Calculated properties

## rutile GeO2 (P4_2/mnm, #136), Fe-on-Ge substitution, charge -1, spin 5/2, about D2h symmetry, nucleus: Ge with 6 O at 1.83 to 1.92 Å, 3.44 Å from the atom with the most spin, mean of 4 alike
DD-PBE0 on HSE06 geometries results
C_Q(⁷³Ge): 27.1 MHz
net spin within the atom's Voronoi cell: 0.003 electrons